Simulation summary

Formula, Symmetry, Case, Theory, Electron affinity [eV]
CaMgF4, C2/c, "(110) surface, 9.6 Å film", GGA-PBEsol, 1.08
rhombohedral calcium magnesium telluride (Ca4MgTe5), R-3m, "(11-20) surface, 8.8 Å slab", TASK, 1.75